Computed values

r2SCAN with a full core hole run on amorphous gallium-zinc oxide (2:1 Ga:Zn), O atom (neighbours Ga at 1.82 Å (which has 4 O), Ga at 1.83 Å (4 O), Zn at 2.03 Å (4 O)), pristine, quenched model 3, 1 eV broadening, energies calibrated against the measured ZnO peak (remark: such values missed their lab check; a learned potential made the glass) finished: onset energy of the oxygen K-edge NEXAFS spectrum at the 0.25 Mb level = 532.52 eV, absorption-weighted mean photon energy ⟨E⟩ at the O K edge from 528 to 548 eV = 538.79 eV, O K-edge NEXAFS peak position (1st of 4) = 533.9 eV, O K-edge absorption peak energy (2nd of 4 peaks) = 536.0 eV, O K-edge XANES peak position (peak 3 of 4) = 539.7 eV, O K-edge XANES peak energy (peak 4 of 4) = 544.7 eV
rev-vdW-DF2 run on layer of atomic F on the ferromagnetic Ni(111) surface, F coverage of 10.5 atoms/nm² (remark: this method missed its lab check on pure metals) finished: mean adsorption energy per adsorbed F atom with respect to gaseous HF minus 0.5 H2, negative = exothermic = -0.12 eV